Calculated properties

Pb7STe6 [P-1], Al_Pb (site 4 of 4), 1 in 14 / rev-vdW-DF2 (remark: doubtful: it includes the strain energy of another functional's geometry) / energy of substitution 0.5 eV
Sr3CaF8 [I4/mmm], Bi substituting for Ca, 1 in 4 / SevenNet-0 (machine-learned potential) / energy of substitution 5.9 eV
Ba2Ga3Sn5 [C222], Pb substituting for Sn (site 1 of 4), 1 in 15 / PET-MAD-S 1.6 (machine-learned potential) / energy of substitution 0.2 eV
US2O9 [P-1], N_O (site 1 of 9), 1 in 18 / N12 (remark: doubtful: it includes the strain energy of another functional's geometry) / energy of substitution 4.9 eV
MgB4 [Pnma], Sr_Mg, 1 in 8 / PET-OMAD-S (machine-learned potential) / energy of substitution 0.0 eV
Heusler NbRu2Al, Ti_Al, 1 in 8 / rMS-RPBEl (remark: doubtful: it includes the strain energy of another functional's geometry) / energy of substitution 0.7 eV
Ba3Pt7Ga2 [C2/m], Au_Pt (6-fold site), 1 in 21 / BEEF-vdW (remark: doubtful: it includes the strain energy of another functional's geometry) / energy of substitution 0.2 eV
Bi2SbSe3 [P-3m1], Sn substituting for Bi (site 2 of 2), 1 in 12 / r2SCAN+D3(BJ)-ATM / energy of substitution 0.1 eV
CaAlB3O7 [Cmme], Zn_Al, 1 in 4 / PET-OMat-S+D3(BJ) (machine-learned potential) / energy of substitution 5.3 eV
L12 TiRh3, Mo_Ti, 1 in 8 / r²SCAN / energy of substitution 1.3 eV
Ba2TiTaO6 [Fm-3m], Mo substituting for Ta, 1 in 4 / WC (remark: doubtful: it includes the strain energy of another functional's geometry) / energy of substitution 2.7 eV
wolframite-type GaTaO4, Ag_Ta, 1 in 8 / r²SCAN / energy of substitution 13.2 eV